crystal	symmetry	system	theory	remark	A_iso(¹⁹³Ir) [MHz]
rutile TiO2	P42/mnm	Ir on Ti's site, charge +1, spin 1, about D2h symmetry, nucleus: Ir with 6 O at 1.91 to 1.97 Å, part of the defect and with the most spin	DD-PBE0 on HSE06 geometries	transition-metal guests' couplings missed their lab check; much of the isotropic part may be the PAW potential's error; the PAW potential made test molecules' isotropic parts too large; the orbital term is left out, and may be large; the isotropic part lacks core polarization	-70.7